Within r2SCAN meta-GGA, a Mg-on-Hf substitution in o-hafnium oxide in No. 29 is found to have a Bader charge of the Mg atom (defect charge 0) of 1.77 e and a Bader charge of the Mg atom (defect charge -2) of 1.78 e.
Within r2SCAN-D4//ωB97X-D3(BJ), an intermediate minimum on the potential energy surface for the gas-phase ligand exchange Al(C₂H₅)₃ + BH₃ → AlH(C₂H₅)₂ + BH₂CH₂CH₃ (singlet, with both the old and the new bonds) (remark: not checked against measurements) is found to have an enthalpy at 298 K relative to the separated reactants of -161.2 kJ/mol.
Within PBEsol on r2SCAN geometries, W solute in titanium (Ti) in No. 194 (remark: the same calculation in r2SCAN missed its lab check on differences between solutes; this route is in doubt) is found to have an equilibrium activation energy of diffusion by vacancies, from its most stable site of 2.65 eV.
the reaction of the F⁻ anion with the silicon nitride model compound Si(NH₂)₂(OH)-NHSiH₃ to break the Si–N bond under aqueous conditions (3 further explicit waters, etchant at 1 mol/L, associative path) was studied in ωB97M-V/SMD//B3LYP-D4 (remark: this method missed its lab check; ωB97M-V's Si-N barriers are far below those from measured etch rates), where its gas-phase electronic part of the Gibbs energy barrier at 25 °C equals -45.9 kJ/mol, its continuum solvation part of the Gibbs energy barrier at 25 °C equals 39.5 kJ/mol, its zero-point part of the Gibbs energy barrier at 25 °C equals 11.7 kJ/mol, its thermal enthalpy part of the Gibbs energy barrier at 25 °C equals -9.2 kJ/mol and its entropic (-TΔS) part of the Gibbs energy barrier at 25 °C equals 75.5 kJ/mol.
AlH2Cp adsorbed on Al-terminated θ-CuAl2(001) was studied in rev-vdW-DF2, where its zero-point energy change on adsorption equals 0.04 eV, its work function change on adsorption (one adsorbate per 1.46 nm²) equals -0.24 eV and its highest harmonic wavenumber of the adsorbate equals 3149 cm-1.
Within r2SCAN ΔSCF on r2SCAN+rVV10 geometries, a surface Al atom (bonded to 3 N, and to Cl of the adsorbate; 1.9 Å below the adsorbate-free surface's top heavy atom) beside reacted Si2Cl6 (split into Cl5H2NSi2 (with NH2 from the slab, with no bond to the surface) and Cl (on Al)) on AlN(0001) with 0.75 ML NH₂ and 0.25 ML NH₃ together capping every top Al atom (coverage 1.00 per nm²) (remark: its lab check passed, but had no case like this; the slab has an unscreened polarization field; the slab's own field lowers the top's lines by roughly 0.55 eV against the substrate's; its calibration, in a metal, may not carry over; other products may be lower) is found to have a core-level Al 2p3/2 binding energy (from the vacuum level of the adsorbate-free surface, calibrated to one measured line) of 77.58 eV.
Within HSE06-D3(BJ)//r2SCAN+rVV10, the etch step (*O)3SiF + COF2(g) → (*O)2SiF2 + *OCOF (COF2 breaking the Si-O back bond) on a-SiO₂ with 4.1 surface OH sites per nm² (at the Si that starts bonded to F at 1.58, O at 1.60, O at 1.61 and O at 1.63 Å, whose 1.63 Å bond breaks, 1.45 nm² cell) (remark: one patch of a glass that a learned potential made; one site of one small amorphous model; the reference surface relaxed to a lower form; the surface is metastable, as it has a lower form) is found to have a calculated gap of the thin slab with its surface states (before the step) of 7.35 eV, a highest occupied level of the slab (before the step, relative to vacuum) of -9.27 eV, a lowest unoccupied level of the slab (before the step, relative to vacuum) of -1.92 eV, a calculated gap of the thin slab with its surface states (at the transition state) of 7.51 eV and a calculated gap of the thin slab with its surface states (with the products adsorbed) of 7.37 eV.
Within r2SCAN meta-GGA, a Ga atom (bonded to 5 O; to 6 O without the defect; 3.74 Å from the defect) at interstitial H (charge -1; as H on metal; nearest metals Zn at 1.7 Å, Zn at 1.8 Å, In at 2.2 Å, Zn at 2.5 Å and In at 3.2 Å) in InGaZnO₄ (amorphous) (remark: not checked against measurements; a learned potential made the glass; usually not the lowest form at this charge; without the cell's charged background, about 0.2 eV higher per unit of positive charge; with the core hole its sign may differ) is found to have an initial-state Ga 1s binding-energy shift (relative to its element's mean in the defect-free film) of -0.03 eV and an initial-state Ga 1s binding-energy shift (relative to the same atom without the defect) of -0.06 eV.
the B + C system (two neutral atoms in free space) (lowest electronic state found, spin-unrestricted) was studied in scalar-relativistic r2SCAN, where its expectation value of S² (0.25 Å apart) equals 0.75, its expectation value of S² (0.3 Å apart) equals 0.75, its expectation value of S² (0.35 Å apart) equals 0.75, its expectation value of S² (0.4 Å apart) equals 0.75, its expectation value of S² (0.45 Å apart) equals 0.75 and its expectation value of S² (0.5 Å apart) equals 0.76.
the reaction MoO2(acac)2* + O* → MoO2(acac)* + CH3C(O)2CHC(CH3)O* on Mo(321) (acac: acetylacetonate) was studied in optB88-vdW//rev-vdW-DF2 (remark: this method puts whole depositions too far uphill), where its reaction energy (each species adsorbed separately) equals -0.98 eV.
the breakup of the free negative ion AlClI⁻ into AlCl and I⁻ fragments was studied in ωB97M-V//ωB97X-D3(BJ) (remark: not checked against measurements), where its dissociation energy at 0 K equals 1.03 eV.
Within scalar-relativistic MP2, the Cu + Re system (two neutral atoms in free space) (lowest electronic state found, classical scattering by the repulsive part of the potential, by centre-of-mass energy) (remark: not checked against measurements; less sure, as one determinant describes the pair poorly) is found to have a momentum-transfer cross section (at 100 eV) of 4.23 Å².
Within rev-vdW-DF2//r2SCAN+rVV10, the etch step (*Si)3SiF + HF(g) + NH3(g) → (*Si)2SiF2 + *SiH + NH3(g) (HF breaking the Si-Si back bond, with NH3 as the proton's relay) on Si(111) with a full layer of H, one on each top Si atom (1.15 nm² cell) (remark: r2SCAN+rVV10 missed its lab check on barriers; a higher saddle may lie on the way; the saddle covers only a later part of the step) is found to have an activation barrier (from the adsorbed state) of 1.49 eV and a transition-state energy (relative to the separated reactants) of 0.57 eV.
the elementary step cyclo[C(CH₂CH₃)CHCH(O)CHCH]* → (EtCp)* + O* over Ru(10-11) was studied in rev-vdW-DF2, where its C-O distance in the transition state (breaking bond) equals 1.90 Å, its magnitude of the transition state's imaginary frequency (rigid slab) equals 383 cm-1, its net Bader charge on the adsorbate in the transition state equals -0.97 e and its zero-point correction to the forward barrier equals -0.02 eV.
Zr in P63/mmc was studied in RPBE, where its cohesive energy equals 5.66 eV/atom. In the lab, Zr (hcp, P63/mmc) shows a cohesive energy of 146 kcal/mol (heat of sublimation).
the water-solvated [MoO₂(H₂PO₄)(OH)(H₂O)₂] complex (distorted octahedral, singlet, ligand bound by 1 phosphoryl O, protonated at phosphoryl O ×2; ligand, in any protonation state: phosphate) was studied in B3LYP-D4/C-PCM with no outer waters, where its bond length from Mo to the ligand's phosphoryl O equals 2.023 Å, its bond length from Mo to oxo equals 1.699 Å, its bond length from Mo to hydroxide equals 1.902 Å, its shortest bond length from Mo to water equals 2.346 Å and its longest bond length from Mo to water equals 2.358 Å.
the gas-phase reaction of Ir(acac)(CO)₂ with BCl₃ to give IrCl(CO)₂ and BCl₂OC(CH₃)(CHC(CH₃)(O)) by ligand exchange (acac: acetylacetonate) was studied in ωB97X-D3(BJ), where its Ir-Cl distance (new bond in the first product) equals 2.23 Å, its Ir-Cl Mayer bond order (new bond in the first product) equals 0.98, its Hirshfeld charge on the Ir in the first product equals 0.11 e, its B-O distance (new bond in the second product) equals 1.50 Å, its B-O Mayer bond order (new bond in the second product) equals 1.82 and its Hirshfeld charge on the B in the second product equals 0.14 e.
Within r2SCAN+rVV10, a loss peak (mostly the scissor of NH2 bonded to Si) in the infrared difference spectrum (after less before, reacting groups only, field normal to the surface, 20 cm-1 line width) of the step N-H* + SiH3(NiPr2) → N-SiH3* + HNiPr2 on β-Si₃N₄(0001) functionalized with NH₂ at 6.0/nm² and NH at 6.0/nm² (1.5 nm² cell) (remark: not checked against measurements; the product may have lower forms) is found to have an infrared intensity lost (per cell, as that of one line of the same height) of 35 km/mol.
the dissociation of adsorbed CH₂CHCHCHO into adsorbed CH₂CHCHCO and H on Rh(111) was studied in optB88-vdW//rev-vdW-DF2 (remark: not checked against measurements), where its reaction energy (each species adsorbed separately) equals -0.21 eV.
A Si atom (bonded to 1 O at 1.66 Å and 3 Si at 2.36 to 2.42 Å; 0.8 Å into the Si0.75Ge0.25 from the interface) in a stack of SiO2 on Si0.75Ge0.25(001) strained to Si was studied in PBEsol ΔSCF on HSE06 geometries (remark: atoms' shifts narrowly missed their lab check; one small model of the interface; the alloy is an ordered stand-in; the frozen core made Si's shifts 12% too large in test molecules), where its core-level Si 2p binding-energy shift (relative to the mean line inside the Si0.75Ge0.25) equals 0.88 eV, its initial-state part of the Si 2p shift (relative to the mean line inside the Si0.75Ge0.25) equals 0.57 eV and its final-state (screening) part of the Si 2p shift (relative to the mean line inside the Si0.75Ge0.25) equals 0.31 eV.
the gas-phase dissociation SnMeI → SnI + CH3 was studied in r2SCAN-D4//ωB97X-D3(BJ) (remark: not checked against measurements), where its bond dissociation energy at 0 K equals 2.09 eV.
the Si(GeH₃)(OH)₂-GeH₃ + 2 HF reaction (aqueous, Si-Ge cleavage, SiGe cluster model) (3 further explicit waters, etchant at 1 mol/L, its parts already together, associative path) was studied in ωB97M-V/C-PCM//B3LYP-D4 (remark: this method missed its lab check), where its Gibbs energy of the reactant complex relative to the separated reactants (25 °C) equals 33.9 kJ/mol, its Gibbs energy of the first transition state relative to the separated reactants (Si-F forms, 25 °C) equals 66.8 kJ/mol, its Gibbs energy of the first intermediate relative to the separated reactants (adduct, 25 °C) equals 57.3 kJ/mol, its Gibbs energy of the second transition state relative to the separated reactants (Si-Ge breaks, 25 °C) equals 72.0 kJ/mol, its Gibbs energy of the second intermediate relative to the separated reactants (with the bond broken and a new group on the center, 25 °C) equals 55.3 kJ/mol and its Gibbs energy of the third transition state relative to the separated reactants (2 H transfers, 25 °C) equals 60.4 kJ/mol.
amorphous indium zinc oxide (In:Zn = 1:3 in atomic ratio) with interstitial oxygen (at a site where it rests at charge 0 as a peroxide ion, with O bonded to Zn at 1.94 Å, Zn at 2.09 Å, In at 2.42 Å, and O bonded to Zn at 2.01 Å, In at 2.16 Å, Zn at 2.50 Å) was studied in HISS (remark: a learned potential made the glass; not checked against measurements, and a related check on crystals missed; a single hole may be bound too weakly; one site in one model), where its effective correlation energy U equals -0.56 eV.
Within HSE06 hybrid DFT, N on Si's site in zinc-blende SiGe in F-43m (an ordered alloy, charge 0, spin 1/2, about Td symmetry, nucleus: Si with 4 Ge at 2.40 to 2.42 Å, 6.2 Å from the atom with the most spin, mean of 12 alike) (remark: the isotropic part lacks core polarization) is found to have a principal ²⁹Si hyperfine value (smallest in size) of -11.2 MHz, a principal ²⁹Si hyperfine value (middle in size) of -11.5 MHz and a principal ²⁹Si hyperfine value (largest in size) of -13.3 MHz.